- the reaction (CH3)3CNH2* → CH3C(CH2)(CH3)NH2* + H* on N/Ti-terminated TiN(100): rev-vdW-DF2 (remark: this method missed its lab check) activation energy (E$_{a}$) relative to the adsorbed reactant state 1.36 eV, transition-state energy relative to the gas-phase reactant 0.29 eV
- gaseous Al(NCO)3, name: tris(isocyanato)aluminium: B2GP-PLYP-D3(BJ)//ωB97X-D3(BJ) (remark: not checked against measurements) vertical ionisation energy (VIE) 10.91 eV, ionization energy (adiabatic) 10.85 eV, vertical EA 0.11 eV, electron affinity (adiabatic) 1.48 eV, VDE (anion) 2.86 eV
- AlAs(110) surface without adsorbates, reaction Zn (adatom) + Al (top layer) → Zn (top layer) + Al (adatom) (an adatom's exchange into the top layer), surface cell area 1.36 nm²: r2SCAN+rVV10 (remark: not checked against measurements) E$_{act}$ 1.56 eV, reverse barrier height E$_{b}$,rev 0.69 eV
- gas-phase reaction e + Rh(NH$_{3}$) → Rh⁺ + NH$_{3}$ + 2e: CCSD(T)//ωB97X-D3(BJ) (remark: not checked against measurements; spin-contaminated; an atom's spin-orbit lowering may be too small) thermodynamic threshold energy at 0 K 8.27 eV
- AlMe2Cl adsorbed on hydroxylated wurtzite ZnO(10-10), with 3.0 terminal OH, 3.0 bridging OH and 3.0 H2O per nm², coverage 0.75 per nm², intact: ωB97M-V//r2SCAN+rVV10 (remark: not checked against measurements; a bond of the surface opens) ΔE$_{ads}$ relative to ½ [Al(CH3)2Cl]2(g) -1.37 eV
- amorphous Al$_{2}$O$_{3}$ surface with OH at an areal density of 7.2 nm⁻², C atom (bonded to 3 H and Si) of intact adsorbed SiMeCl3, surface concentration Γ = 0.90 nm⁻²: r2SCAN+rVV10 (remark: one small patch, and a learned potential made the glass; the surface is metastable, as it has a lower form; at best metastable, as a reacted form is lower; a bond of the surface opens) interatomic distance between bonded C and H atoms 1.09 Å, interatomic distance between bonded C and Si atoms 1.85 Å, height above the topmost non-hydrogen atom of the adsorbate-free surface 2.7 Å
- amorphous In-Zn oxide (In:Zn = 1:3), In atom (bonded to 5 O at 2.09 to 2.32 Å), defect-free, quenched sample 2: r2SCAN with semicore states (remark: such values missed their lab check, which had only other elements; a learned potential made the glass) nuclear quadrupole interaction constant C_Q(¹¹⁵In) -253 MHz
- In/Ta co-substituted Pca2₁ ZrO$_{2}$ (In on 3.12% of cation sites, Ta on 3.12% of cation sites), zero stress, single Zr$_{30}$InTaO$_{64}$ SQS cell, homogeneous polarization switching with polar and spacer layers interchanged: DFT-PBEsol (remark: not checked against measurements) reaction energy of polarization switching, E$_{final}$ − E$_{initial}$, without dopant rearrangement -0.4 meV per formula unit, P$_{s}$ along c (ΔP/2) 54.2 μC/cm²
- InP (F-43m) with Si on 3.12% of the P sites (6.1×10²⁰ cm⁻³), periodic array of neutral dopants, at the undoped r2SCAN+rVV10 lattice, no spin-orbit coupling: TASK on r2SCAN geometries (remark: not checked against measurements) number of free holes per dopant atom 1
- HfN (B1) Σ17[001](410) STGB: RPBE (remark: not checked against measurements) grain boundary energy 1.761 J/m²
- Mo(110) with 0.9 Cl/nm² on the terrace, etch step *MoO2 + *Cl → MoO2Cl(g) (the Mo is an adatom, and takes Cl from the terrace), surface unit cell of 1.12 nm²: r2SCAN+rVV10 (remark: the open-shell product is less sure) zero-point contribution to ΔE$_{rxn}$ to the separated products -0.02 eV
- hydroxylated monoclinic HfO$_{2}$($\bar{1}$11) with 2.3×10¹⁴ cm⁻² terminal and 2.3×10¹⁴ cm⁻² bridging OH groups, reaction O-H* + SiMe3Cl → O-SiMe3* + HCl (first ligand exchange), surface cell area 1.31 nm²: ωB97M-V//r2SCAN+rVV10 (remark: r2SCAN+rVV10 missed its lab check on barriers; a lower path may exist; the saddle may be that of another motion) ΔE‡ (from an intermediate) 1.19 eV, transition state energy with respect to the isolated reactants -0.01 eV, reverse activation energy from an intermediate 1.70 eV, overall reaction barrier, maximum energy rise from any state to a subsequent state, including product desorption 1.26 eV
- reaction C2H2* → 2 CH* on Ni/Si-terminated NiSi(010) (axes b < a < c): optB88-vdW//rev-vdW-DF2 (remark: not checked against measurements) energy change of the surface reaction, each species adsorbed on its own -0.01 eV
- cleavage of the Si–Si bond in the Si cluster model SiH$_{2}$(OH)-SiH(SiH$_{3}$)$_{2}$ by aqueous HF$_{2}$⁻, 3 additional explicit H₂O, etchant at 1 mol L⁻¹, associative reaction path: LC-ωPBE-D3(BJ)/SMD//B3LYP-D4 (remark: this method missed its lab check) effective activation Gibbs energy at 25 °C (maximum rise above the lowest preceding minimum, reactants included) 66.4 kJ mol⁻¹, log10 of the pseudo-first-order Eyring rate constant per bond in s⁻¹ at 25 °C and 1 mol/L etchant 1.2
- the aqueous oxidation of the Si-Si bond of Si(SiH3)F2-SiH3 (a cluster model of silicon) by Cl2, 3 further explicit waters, etchant at 1 mol/L, an alternative to the lowest path found, one-step oxidation: r2SCAN-D4/SMD//B3LYP-D4 (remark: this method missed its lab check) effective activation Gibbs energy at 25 °C (maximum rise above the lowest preceding minimum, reactants included) 48.5 kJ mol⁻¹
- the reaction Ir(CH2CHCHCH2)* + O* → Ir(CH2CHCCH2)* + OH* on Ir(111): rev-vdW-DF2 (remark: this method puts whole depositions too far uphill) energy change of the surface reaction, each species adsorbed on its own 0.42 eV
- single F-for-O substitution in an amorphous oxide with cation composition In:Ga:Zn = 1:3:2, in place of an O atom that was bonded to Ga at 1.82 and 1.83 Å and Zn at 1.99 Å, Fermi level at the bottom of the conduction band, with 1/2 F$_{2}$ and 1/2 O$_{2}$ as references: DFT-HSE06 (remark: a learned potential made the glass; not checked against measurements; one site in one model; the ion has left its site, so it's more like an interstitial near a neutral vacancy) energy of formation for charge state -1 0.54 eV
- MgO [Fm$\bar{3}$m], cobalt interstitial ($\mathrm{Co_{i}}$): DFT-r2SCAN r$_{min}$(Co–O), charge state q = +3 1.75 Å, r$_{min}$(Co–O), charge state q = +2 1.82 Å, r$_{min}$(Co–O), charge state q = +1 1.75 Å, r$_{min}$(Co–O), charge state q = 0 1.80 Å, r$_{min}$(Co–O), charge state q = -1 1.87 Å
- AlN (wurtzite), Er content 4.17% of cation sites, 0 GPa, Al$_{46}$Er$_{2}$N$_{48}$ quasirandom supercell, single configuration, one polar domain: r2SCAN+rVV10 (remark: not checked against measurements) stiffness tensor element c$_{11}$ 384 GPa, stiffness tensor element c$_{12}$ 140 GPa, stiffness tensor element c$_{13}$ 112 GPa, stiffness tensor element c$_{33}$ 357 GPa, stiffness tensor element c$_{44}$ 115 GPa
- an isolated pair of neutral Mg and Br atoms, lowest electronic state found, relative to the separate atoms: scalar-relativistic MP2 (remark: not checked against measurements; the basis may hold a barely bound electron too tightly) interaction potential at an internuclear distance of 0.6 Å 507.1 eV
- free-standing monolayer 2H-WS$_{2}$ with W replacing S next to a vacancy of S in the opposite S plane: r2SCAN+rVV10 (remark: such values missed their lab check) acceptor ionization energy (0/1−) 1.80 eV, (0/1−) acceptor level below the conduction band 0.17 eV, vacuum-aligned ε(0/-1) -4.15 eV
- TaCl$_{5}$ on β-Si$_{3}$N$_{4}$(0001) with surface coverages of 6.0 NH$_{2}$/nm² and 6.0 NH/nm², intact molecule, surface coverage 0.67 nm^-2: r2SCAN+rVV10 (remark: a bond of the surface opens) d$_{min}$(Ta_ads-N_surf) 2.01 Å, minimum H-bond length, surface N-H···Cl (H···acceptor distance) 2.14 Å, largest Δd(Ta-Cl) on adsorption 0.130 Å
- a-In–Ga–Zn–O with cation ratio In:Ga:Zn = 1:4:1, O atom (bonded to 1 In, 1 Ga and 1 Zn; 2.82 Å from the defect) at an O vacancy holding one H (charge -1; as H on metal; the missing O was bonded to 3 Ga; nearest metals Ga at 1.5 Å, Ga at 1.6 Å, Ga at 2.1 Å, Ga at 2.7 Å and Ga at 3.4 Å): LAK on r2SCAN geometries (remark: such values missed their lab check; a learned potential made the glass; metals trap two of the electrons, and in HSE06 such forms are almost never as stable as charge +1) electric quadrupole coupling constant C_Q of the O-17 nucleus 4.03 MHz
- methylated amorphous SiO$_{2}$ with 2.8 × 10¹⁴ Si-CH$_{3}$/cm² and 1.4 × 10¹⁴ OH/cm² (SiOCH model), reaction O-[C3H9Si]* + Ir(acac)3 → O-Ir(acac)2* + [C3H9Si]acac (Ir(acac)3 = tris(acetylacetonato)iridium) at a full inhibitor layer of (dimethylamino)trimethylsilane (bound by SiMe3(NMe2) + H* → SiC3H9* + C2H7N; 0.7 per nm²), 1.45 nm² surface unit cell: rev-vdW-DF2//r2SCAN+rVV10 (remark: not checked against measurements; from a constrained structure, not a true saddle; one patch of a glass that a learned potential made; the slab may have a lower form) TS energy relative to separated reactants 3.32 eV